First-principles data

* ordered Mg1.5Cd0.5Pd3Si in R3m, no. 160: optB88-vdW (remark: doubtful: it includes the strain energy of another functional's geometry) mixing enthalpy with respect to R-3m Mg2Pd3Si and R-3m Cd2Pd3Si -5.992 meV per atom
* MgCdPd3Si in R3m, no. 160: r²SCAN (remark: doubtful: the cell and its end members may not have kept one structure) mixing enthalpy with respect to R-3m Mg2Pd3Si and R-3m Cd2Pd3Si -7.949 meV per atom